Simulation summary

Formula  Symmetry  Method  Result
RuIrCu$_6$Al$_8$  Cmmm  DFT-PBE  unit-cell edge length a 6.012 Å; lattice parameter b 23.03 Å; c 3.111 Å; mass density 6.864 g/cm3; average nearest-neighbor distance ⟨d$_{NN}$⟩ 2.580 Å; d$_{min}$(Cu–first shell) 2.573 Å
Fe2GaB2  Cmmm  DFT-r2SCAN  electronic density of states near the Fermi level (within about 0.2 eV) 0.196 states/eV per atom; spin polarization near E$_F$ 12.81 %; largest on-site spin moment 1.638 μB